C18H12N2Te2 (C2) by PBEsol+D3 => effective mass of electrons 1.12 mₑ